DFT results

crystal  system  functional  remark  distance of closest approach (at 1000 eV) [Å]  distance of closest approach (at 3000 eV) [Å]
pair of neutral Fe and Cu atoms in vacuum  lowest electronic state found, head-on collision, by centre-of-mass energy  scalar-relativistic LDA  not checked against measurements  0.524  0.3731